{"formula": "PtIr₂Cu", "sg": "#123", "xc": "HSE06", "remark": "without LO-TO splitting", "highest optical phonon frequency at Γ [cm-1]": 238}
{"formula": "Ca₃W₂P₆", "sg": "#139", "xc": "HSE06", "remark": "without LO-TO splitting", "highest optical phonon frequency at Γ [cm-1]": 498}
{"formula": "LiCuIn₂Te₄", "sg": "#121", "xc": "r2SCAN", "remark": "without LO-TO splitting", "highest optical phonon frequency at Γ [cm-1]": 336}
{"formula": "Ti₃Sn", "sg": "#63", "xc": "HSE06", "remark": "without LO-TO splitting", "highest optical phonon frequency at Γ [cm-1]": 296}
{"formula": "Mg₃Sc₄Ta", "sg": "#123", "xc": "PET-OMat-S (machine-learned potential)", "remark": "without LO-TO splitting", "highest optical phonon frequency at Γ [cm-1]": 247}
{"formula": "YMgPd6", "sg": "P4/mmm", "xc": "PET-MAD-S 1.6 (machine-learned potential)", "remark": "without LO-TO splitting", "highest optical phonon frequency at Γ [cm-1]": 253}
{"formula": "LiBaBO₃", "sg": "#12", "xc": "SevenNet-0 (machine-learned potential)", "remark": "without LO-TO splitting", "highest optical phonon frequency at Γ [cm-1]": 1174}
{"formula": "ScNb₂Al", "sg": "#123", "xc": "BEEF-vdW", "remark": "without LO-TO splitting", "highest optical phonon frequency at Γ [cm-1]": 334}
{"formula": "NaCuC₂", "sg": "#123", "case": "(110) biaxial strain, ε = +2%", "xc": "PBEsol", "remark": "without LO-TO splitting", "highest optical phonon frequency at Γ [cm-1]": 1907}
{"formula": "γ′-TaCo₃", "case": "+1.5% biaxial strain parallel to (001), zero out-of-plane strain", "xc": "r2SCAN", "remark": "without LO-TO splitting", "highest optical phonon frequency at Γ [cm-1]": 262}
{"formula": "W₂ZrTiN₄", "sg": "#156", "xc": "PET-OMAD-S (machine-learned potential)", "remark": "without LO-TO splitting", "highest optical phonon frequency at Γ [cm-1]": 666}
{"formula": "Cr₂Sn", "sg": "#139", "xc": "HSE06", "remark": "without LO-TO splitting", "highest optical phonon frequency at Γ [cm-1]": 387}
{"formula": "Rb₂AgAuTe₂", "sg": "#187", "xc": "r2SCAN", "remark": "without LO-TO splitting", "highest optical phonon frequency at Γ [cm-1]": 139}
{"formula": "TaTiN₂", "sg": "#189", "xc": "PBEsol", "remark": "without LO-TO splitting", "highest optical phonon frequency at Γ [cm-1]": 656}
{"formula": "HfFe₅", "sg": "#216", "case": "P = 5 GPa", "xc": "HSE06", "remark": "without LO-TO splitting", "highest optical phonon frequency at Γ [cm-1]": 409}
{"formula": "CdHgS2", "sg": "I-42d", "case": "+1% biaxial strain in the (100) plane", "xc": "PBEsol", "remark": "without LO-TO splitting", "highest optical phonon frequency at Γ [cm-1]": 283}